First-principles data

Compound, Space group, Case, Functional, Remark, Result
monoclinic hafnium(IV) oxide, P21/c, "B interstitial (B_{i}), spin-polarized, total moment 0 μB at charge state +3 and 1 μB at charge state +2, not the lowest-energy structure but a metastable one at charge state +2", DFT-HSE06, one charge is never the lowest (negative U); the host also self-traps holes; such energies were too low in their lab check, vertical emission energy for radiative capture of a hole by the defect in charge state +2 3.87 eV
"Na single atom on pristine 1H-phase WS2 monolayer, free-standing", -, transition state for permeation through the layer, r2SCAN+rVV10, -, E_def of the sheet 8.07 eV
tellurium-alloyed rutile TiO2 containing 4 Te in place of Ti per 8 formula units, -, "one quasi-random cell, stress-free, space group P1, the ideal rutile cell's axes a ≤ b, single domain at 0 K and fixed strain", r2SCAN+rVV10 with PBEsol's Born charges and ε∞, "this method missed its lab check; functionals give different forms of the rutile cell; the cell is polar, so this may be a frozen ferroelectric's response; undoped rutile TiO2 comes out much too soft", "ε_r along c between E = −1 and +1 MV/cm 36.8; polarization change ΔP from 0 to 1 MV/cm along the stiffer of the ±c directions 3.08 μC/cm²; energy-storage density W at E = 1 MV/cm (E ∥ c, stiffer polarity) 1.51 J/cm³; induced polarization at 1 MV/cm in the softer direction along the c axis 3.27 μC/cm²; electrostatic energy density stored under a field of 1 MV/cm applied in the softer sense of the c axis 1.66 J/cm³"
the aqueous oxidation of the Si-H bond of SiF3-H by peracetic acid, -, "3 further explicit waters, etchant at 1 mol/L, multistep oxidation", ωB97M-V/SMD//B3LYP-D4, "this method missed its lab check; the change with temperature is unreliable; B3LYP-D4 and ωB97M-V disagree, so the saddle may be misplaced; probably too high, as this functional overestimates saddles with a long O-O bond", Gibbs energy of activation at 80 °C taken as the largest increase from the reactants or any preceding minimum 84.3 kJ/mol; log10 of the Eyring rate constant per bond (s⁻¹) at 80 °C and 1 M etchant 0.4
gaseous SnMe(NMe2), -, name: (dimethylamido)(methyl)tin, PBE0-D3(BJ)//ωB97X-D3(BJ), not checked against measurements, vertical ionization potential 7.90 eV; adiabatic IE 7.36 eV; vertical first electron affinity 0.27 eV; adiabatic electron affinity 0.48 eV; vertical detachment energy (VDE) of the anion 0.71 eV
neutral Ne atom interacting with a second neutral Ne atom in vacuum, -, "pair energy minus the sum of the isolated-atom energies, lowest state found", scalar-relativistic Hartree-Fock, the same calculation in r2SCAN missed its lab check on noble gases' repulsion below 80 eV, two-body interaction energy at 1.4 Å separation 6.151 eV; two-body interaction energy at 1.5 Å separation 3.881 eV; two-body interaction energy at 1.6 Å separation 2.451 eV; two-body interaction energy at 1.8 Å separation 0.979 eV; two-body interaction energy at 2 Å separation 0.391 eV; two-body interaction energy at 2.2 Å separation 0.156 eV
In-doped zinc-blende AlN (8.33% of cations replaced), -, "zero stress, one Al44In4N48 special quasirandom structure (SQS)", HSE06 on r2SCAN+rVV10 geometries, not checked against measurements, "VBO vs. wurtzite phase, anion-site alignment -0.03 eV; ΔCBM vs. wurtzite, anion alignment -0.45 eV"
one Rh adatom on free-standing monolayer 1T-PtSe2 with one Pt vacancy, -, transition state for permeation through the layer, r2SCAN+rVV10, -, Δz from the sheet mid-plane (positive upward) 0.96 angstrom; Bader charge of Rh 0.26 e; Hirshfeld moment on Rh 0.52 μB; total magnetic moment 1 μB; shortest rhodium–selenium distance 2.35 angstrom; shortest rhodium–platinum distance 2.75 angstrom
gas-phase reaction Se(NMe2)2 → SeH(NMe2) + MeN=CH2, -, -, PBE0-D3(BJ), -, imaginary frequency of the transition state (absolute value) 599 1/cm; breaking C-H bond length in the transition state 1.332 angstrom; breaking Se-N bond length in the transition state 2.493 angstrom; internuclear distance of the partially formed Se-H bond in the activated complex 1.776 angstrom
Ta substituting for one Mo atom at a depth of 2.4 Å in Si-terminated Mo3Si(110), -, -, rev-vdW-DF2, -, height h of Ta above the top atoms of the bare surface -2.35 angstrom; off-site displacement of Ta 0.03 angstrom; shortest Ta–Mo distance 2.53 angstrom; shortest Ta–Si distance 2.58 angstrom; Bader charge on Ta 0.71 e; maximum atomic displacement d_max in the host 0.07 angstrom
Be + Cr system (two neutral atoms in free space), -, "lowest-energy state found, classical scattering from the repulsive branch, as a function of c.m. collision energy", scalar-relativistic r2SCAN, not checked against measurements, transport cross-section σ_tr at E = 100 eV 1.70 Å²; transport cross-section σ_tr at E = 300 eV 0.893 Å²; transport cross-section σ_tr at E = 1000 eV 0.364 Å²; transport cross-section σ_tr at E = 3000 eV 0.141 Å²
Al, Fm-3m, "Ti-B pair (Ti on Al's site and interstitial B), 108-site supercell, 3.18 Å apart, sharing 3 host neighbours, B beside 6 Al", DFT-r2SCAN, -, V_rel(pair) − ΣV_rel(isolated defects) -0.7 Å3; greatest distance moved by a host atom 0.23 angstrom; Bader charge on Ti 0.94 e; closest Ti-Al contact 2.82 angstrom; offset Δr(Ti) from the lattice site 0.07 angstrom; Bader charge on B -3.57 e
S substituting for Ni at the (111) twin boundary in MnP-type NiSi, -, 2.63 solute atoms per nm², PBEsol + Landauer transport, the same calculation in r2SCAN missed its lab check on pure metals' clean boundaries; may not be converged, solute-induced increase in specific grain boundary resistance 0.28 fΩ m²; ASR (area-specific resistance) 1.75 fΩ m²; mean reflection coefficient for electrons 52.0 %; Landauer conductance per unit area 0.2977 ×10¹⁵ S/m²
adsorbate-free Rh(111), -, "F atom (bonded to Mo, and to Rh of the surface; one of 4 alike) of intact adsorbed MoF6, adsorbed at an areal density of 1.01/nm²", PBEsol ΔSCF on r2SCAN+rVV10 geometries, not checked against measurements, ΔBE(F 1s) vs. F bonded to Mo in MoF6(g) (adsorbate-free surface work function Φ added) -4.59 eV
amorphous Ga-Zn-O with Ga:Zn = 1:5, -, "O atom (bonded to 4 Zn at 1.89 to 2.00 Å), quenched structure 1, no defects", r2SCAN with semicore states, such values missed their lab check; a learned potential made the glass, ¹⁷O quadrupole coupling C_Q (eQV_zz/h) -1.28 MHz
InGaZnO4 in the amorphous state, -, "O atom (bonded to 1 Ga and 2 Zn; 1.71 Å from the defect) at interstitial H (charge -1; as a hydroxyl; nearest metals Ga at 2.4 Å, Ga at 2.4 Å, Zn at 2.6 Å, Zn at 3.1 Å and Zn at 3.1 Å)", HSE06 on r2SCAN geometries, "such values missed their lab check; a learned potential made the glass; metals trap two of the electrons, and in HSE06 such forms are almost never as stable as charge +1; includes a lasting rearrangement of the glass", ¹⁷O quadrupole coupling C_Q (eQV_zz/h) 3.33 MHz
reaction Ti(N(CH3)2)Cl* → TiCl* + N(CH3)2* on Si-terminated C54-TiSi2(111), -, -, harmonic transition-state theory on RPBE//rev-vdW-DF2, -, "log10 of the forward rate constant in s⁻¹ at 200 °C 12.3; log10 of the forward rate constant in s⁻¹ at 300 °C 12.5; log10 of the forward rate constant in s⁻¹ at 400 °C 12.6; lg(k_rev/s⁻¹) at 300 °C, site-normalised, unit coverages 13.1"
α-cristobalite SiO2(101) surface with a single-silanol density of 4.9 nm⁻², -, "reaction O-H* + Si(OEt)4 → O-Si(OEt)3* + EtOH (first ligand exchange), 1.63 nm² slab cell", RPBE//r2SCAN+rVV10, not checked against measurements, "adsorption energy before reaction (negative if bound) 0.02 eV; overall reaction energy, from separated reactants to separated products -0.21 eV; reaction energy for the lowest-energy site found, between separated reactants and separated products -0.12 eV; reaction energy from separated reactants to adsorbed products, before desorption -0.08 eV; energy cost of desorbing the gaseous product from the surface -0.13 eV"
the second intermediate in the aqueous oxidation of the Si-Si bond of SiH2(OH)-SiH2CH3 (a cluster model of carbon-doped silicon) by peracetic acid, -, "3 further explicit waters, etchant at 1 mol/L, multistep oxidation; at this point: adduct", ωB97M-V/SMD//B3LYP-D4, -, WBI of the Si–Si bond to the leaving group 0.96; intrinsic atomic orbital (IAO) charge on the Si center 0.78 e; IAO atomic charge on the departing Si atom 0.59 e
free-standing (112) slab of tetragonal (P42/nmc) Hf0.5Zr0.5O2 with 16 cation layers, -, "indexing cell: 3.6 × 3.6 × 5.2 Å, cation order: alternating Hf/Zr planes, adsorbates: none", r2SCAN+rVV10, not checked against measurements; it may have no barrier to the lower form; only metastable, mean effective coordination number CN_eff for cation plane 7 from the top surface and its counterpart from the bottom surface 6.8; mean effective coordination number CN_eff for cation plane 8 from the top surface and its counterpart from the bottom surface 6.7
"the aqueous conversion of [Cu(C3H6NO2)(H2O)4]⁺ (octahedral, doublet, ligand bound by 1 amine N and 1 carboxyl O) to [Cu(C3H6NO2)(H2O)2]⁺ (square planar, doublet, ligand bound by 1 amine N and 1 carboxyl O)", -, "balanced by liquid water; ligand, in any protonation state: β-alaninate", LC-ωPBE-D3(BJ)/SMD//B3LYP-D4 with no outer waters, not checked against measurements, ΔG°(25 °C) 3.8 kJ/mol
Si4O5N2 in the amorphous state, -, "one HF molecule, deepest energy well in a single cell, centered 2.69 Å from the closest atom of the undisturbed matrix, with a closest contact of 1.73 Å between H and N", PBE0-D3(BJ) on r2SCAN+rVV10 geometries, "not checked against measurements; a learned potential made the glass; for the intact gas, which may also react with the glass", "E_sol (vs. free gas, < 0 if bound) -0.50 eV"
5-layer stack of BN in Ab Ca Ac Ca Ac stacking, -, "sites labeled bottom to top, uppercase for anions and lowercase for cations", optB86b-vdW, not checked against measurements, lattice constant (fixed at the monolayer value) 2.510 angstrom; binding energy per interface between layers 25.43 meV Å⁻²; dipole potential step (upper vacuum relative to lower vacuum) -143.3 mV; out-of-plane 2D polarization (positive upward) -1.269 pC/m
gas-phase reaction SiCl(CH3)3 + Si(NH2)(OSiH3)3 → Si(CH3)3(NHSi(OSiH3)3) + HCl, -, second reactant: a molecular model of an amino group on oxide; surface modeled: silicon oxynitride, PBE0-D3(BJ)//ωB97X-D3(BJ), not checked against measurements, enthalpy change from reactants to products at 298 K 35.4 kJ/mol